crystal	case	method	remark	result
amorphous HfO2 with 6.7 F per nm²	reaction HfCl4 → HfCl3* + Cl* at a full inhibitor layer of aniline (bound by aniline → aniline*; 3.3 per nm²), 1.19 nm² cell	rev-vdW-DF2//r²SCAN+rVV10	not checked against measurements; a surface atom is drawn up, over an unknown barrier; one patch of a glass that a learned potential made; the slab has a lower form	reaction energy to the adsorbed products, relative to the separated reactants -0.40 eV
(101)-oriented α-cristobalite SiO2 with surface Si–H species at an areal density of 4.9 nm⁻²	reaction Ru(PhEt)(Et-chd) → RuC16H22(H)* (in which its Ru-C bond parts, with what it took from the surface in brackets; Ru(PhEt)(Et-chd) = (1-ethyl-1,4-cyclohexadiene)(ethylbenzene)ruthenium), cell footprint 1.63 nm²	r²SCAN+rVV10	not checked against measurements	reaction energy to the adsorbed products, relative to the separated reactants -0.50 eV
bare TiN(100)	reaction Ru(tmm)(CO)3 → Ru(tmm)(CO)2* + CO* (Ru(tmm)(CO)3 = tricarbonyl(trimethylenemethane)ruthenium) at a full inhibitor layer of dichlorodimethylsilane (bound by SiMe2Cl2 → SiC2H6Cl* + Cl*; 1.7 per nm²), less one molecule per cell,, 1.78 nm² cell	r²SCAN+rVV10	not checked against measurements	reaction energy to the adsorbed products, relative to the separated reactants -0.29 eV
bare Ru(0001) surface	reaction Hf(MeCp)2Me2 → HfC7H10* + C6H7* + CH3* (in which further bonds part too; Hf(MeCp)2Me2 = dimethylbis(methylcyclopentadienyl)hafnium), cell footprint 1.57 nm²	RPBE//r²SCAN+rVV10	not checked against measurements; other bonds change too	energy change from isolated reactants to adsorbed products, surface annealed -0.65 eV